ZnO, doped with 10^18 cm⁻³ Li, grown at 1100 °C with anion share 0.9 and 10^−2 bar of hydrogen by r2SCAN (remark: hydrogen from H2 or its compound with the anion, whichever gives it the lower chemical potential) -> electron chemical potential at room temperature 0.177 eV, acceptor binding energy 0.234 eV, log₁₀ solid solubility (cm⁻³) 20.97, chemical potential excess over saturation -1.30 eV